DFT results

Formula & Symmetry & System & Theory & ΔEf [eV per atom] \\
\hline
Ba5NiO2 (barium nickel oxide) & P-1 & - & r2SCAN & -1.37 \\
InZrSbO6 & P321 & - & r2SCAN+rVV10 & -2.44 \\
Ta7BiP & Amm2 & - & r2SCAN+rVV10 & 0.01 \\
Ta2VN5 (tantalum vanadium nitride) & P2_1/c & - & r2SCAN & -1.09 \\
Li5Cd4Al2VS12 & Pm & - & r2SCAN & -1.16 \\
HfVZn2 & R3m & no spin & r2SCAN & -0.17 \\
Ag2CuVTe4 (silver copper vanadium telluride) & P-42m & - & r2SCAN+rVV10 & -0.20 \\
TiGeMoS4 & P1 & - & r2SCAN+rVV10 & -1.00 \\